First-principles data

r²SCAN+rVV10 shifted to the HSE06 gap gives Sr2Ca3Sb4 [P21/c] a long-wavelength limit of the optical refractive index n∞ of 3.28, an ε_inf of 10.8, a RI at 589 nm of 4.02, an optical birefringence (λ → ∞) of 0.228, a Δn at 589 nm of 0.704 and a lowest photon energy with direct absorption coefficient α_dir ≥ 1 μm⁻¹ of 0.77 eV.
r2SCAN gives LaRh2Al2 [P4/nmm] a ⟨ε2^inter⟩ (800–2500 nm) of 40.